{"formula": "aqueous [WOF5]²⁻", "case": "octahedral, doublet", "xc": "B3LYP-D4/C-PCM with no outer waters", "zero-point energy [kJ/mol]": 31.1, "coordination number of W": 6}